At the DFT (r2SCAN) level, MgTi4Fe3Co2 in R-3m, #166 (no spin) shows a bulk modulus of 185 GPa.
At the r2SCAN+D4 level, C4HN5 in P21/c, #14 shows a bulk modulus of 15 GPa.